Simulation summary

When isopropoxodimethylaluminium adsorbed on a full inhibitor layer of (dimethylamino)trimethylsilane (bound by SiMe3(NMe2) + H* → SiC3H9* + C2H7N; 2.8 per nm²) on a-SiO<sub>2</sub> slab with 4.1 surface OH per nm² (1.45 nm² cell) is calculated with transition-state theory on ωB97M-V//r²SCAN+rVV10 (remark: not checked against measurements; one patch of a glass that a learned potential made; the slab has a lower form; with estimated vibrations), the molecular desorption activation energy from the local Arrhenius slope at 250 °C is 0.63 eV, the log10 of the first-order rate constant for molecular desorption in s⁻¹ at 150 °C is 10.0, the log10 of the first-order rate constant for molecular desorption in s⁻¹ at 250 °C is 11.5 and the log10 of the first-order rate constant for molecular desorption in s⁻¹ at 350 °C is 12.4.